According to rev-vdW-DF2, HCO/Mo(321) with 1.8 acac nm⁻² preadsorbed (1.67 nm² cell, acac: acetylacetonate) (remark: this method missed its lab check on clean surfaces; the layer has a lower arrangement that the search missed; the clean surface's cell may differ in width) has a change in adsorption energy from the clean surface (positive if weaker) of -0.01 eV.
At the r2SCAN+rVV10 level, the reaction Si-N + H2S → Si-SH + H-N of one molecule with one Si-N bond in Si<sub>40</sub>O<sub>40</sub>N<sub>18</sub>C<sub>10</sub>H<sub>14</sub> model of amorphous SiOCN with 11 at.% hydrogen (one site picked for a low product, d(Si–N) = 1.75 Å, CN(attacked Si) = 2 O + 2 N, CN(leaving N) = 3 Si, ∠Si–N–Si = 125° and 126° to this bond) (remark: the glass is a bond-switching model) shows a zero-point correction to the energy of the molecule beside the bond before it reacts (relative to the free gas and the empty glass) of 0.04 eV, a zero-point correction to the transition-state energy (relative to the free gas and the empty glass) of 0.09 eV and a zero-point correction to the reaction energy (from the free gas and the empty glass) of 0.16 eV.
At the HSE06 at r2SCAN's lattice level, Si on Y's site next to a vacancy of O in cubic Y2O3 in Ia-3 (charge -1, C1 symmetry) shows a mean distance from Si to 2 O neighbours (for the defect's Si) of 1.723 Å.
According to r2SCAN with half a core hole, an O atom (neighbours Zn at 1.97 Å (which has 4 O), Zn at 2.05 Å (4 O), Zn at 2.07 Å (5 O), In at 2.10 Å (6 O)) in amorphous InZnO_x (In/Zn = 1/2) (pristine, quenched model 5, 1 eV broadening, energies calibrated against the measured ZnO peak) (remark: such values missed their lab check; a learned potential made the glass) has an onset of the O K-edge absorption (where the cross-section reaches 0.25 Mb) of 532.09 eV, a centroid of the O K-edge absorption (over 528 to 548 eV) of 538.72 eV, a peak energy of the O K-edge absorption (1st of 3 peaks) of 534.7 eV, a peak energy of the O K-edge absorption (2nd of 3 peaks) of 538.7 eV and a peak energy of the O K-edge absorption (3rd of 3 peaks) of 546.4 eV.